First-principles data

interstitial H in a heterostructure of amorphous Ta$_2$O$_5$ between TiN(001) electrodes carrying 5.2 extra O per square nanometre, 3.3 Å inside the electrode from interface 1, 8.6×10¹³ per cm²
functional: PBEsol
remark: one site in one model
Bader charge of the H atom: -0.34 e